With PET-OMAD-S+D3(BJ) (machine-learned potential), we obtain for a (100)-oriented surface of ordered Cd₀.₂Hg₀.₈Te [I-4m2] (9.2 Å thick film) a surface energy of 0.39 J/m².